Computed values

Q: What does revPBE give for tetragonal BaMg₂Zn₂Si₃ [P4̄m2]?
A: The electronic density of states near the Fermi level (within about 0.4 eV) is 0.172 states/eV per atom.

Q: What does SevenNet-0+D3(BJ) (machine-learned potential) give for a neutral missing In atom in hexagonal InAlO₃ [P6₃/mmc] (30-site supercell, all Δμ = 0 relative to the elemental phases)?
A: The E_form is 8.06 eV.

Q: What does PET-OMat-S (machine-learned potential) give for a neutral N interstitial in Ru [Fm-3m] (27-atom cell, from the pure elements)?
A: The E_form is 0.52 eV.

Q: What does GGA-PBE give for a substitutional Cl impurity at the Se site in tetragonal ZnAlInSe₄ [I4̄] (1/20 substitution) (remark: doubtful: the moment doesn't fit the electron count, so bands are partly filled on this k-mesh)?
A: The net spin magnetization integrated over the cell is 0.750 Bohr magnetons and the largest atomic spin magnetic moment is 0.146 Bohr magnetons.

Task: estimate the GGA-PBE result for a sheet of MnSnCl6 [R3] (1 layer).
Answer: E_vac − E_CBM 4.93 eV

Q: What does GGA-PBE give for the rhombohedral Pb₂SeTe (112̄0) surface [R3̄m] (d_slab = 9.0 Å)?
A: The E_vac − E_CBM is 3.78 eV.

Q: What does HSE06@PBE give for cubic Cs₃RbO₂ [Pn3̄m]?
A: The computed E_gap is 3.09 eV.

Q: What does BLYP give for hexagonal Fe₂SeTe [P6̄m2]?
A: The electronic density of states near the Fermi level (within about 0.2 eV) is 0.978 states/eV per atom, the spin polarisation near the Fermi level is -15.89 % and the largest atomic spin magnetic moment is 1.584 Bohr magnetons.